Simulation summary

Crystal; Symmetry; Functional; Remark; Result
HfSc2MnSe6; No. 146; r²SCAN+rVV10; -; "ρ_calc 5.61 g/cm3; energy relative to competing phases 63 meV per atom; atomization energy per atom 5.05 eV/atom"
BaHgGe2O6; P-1; r²SCAN; -; calculated smallest direct gap 2.10 eV
CuCo2Ti5C5; No. 123; r²SCAN; -; magnetic moment per atom 0.0 μB/atom
Ir5Ta3Sc2; No. 11; r²SCAN; -; enthalpy of formation -0.8 eV/atom
HfTbNa3O5; No. 12; r²SCAN; 4f levels left out; calculated smallest direct gap 5.07 eV
HfTa2W4; C2/m; r²SCAN; -; enthalpy of formation 0.0 eV/atom
WMg3N4; No. 31; r²SCAN; -; magnetic moment per atom 0.0 μB/atom
Nb2Ti3Sb; No. 150; r²SCAN; -; V/N 18 Å3/atom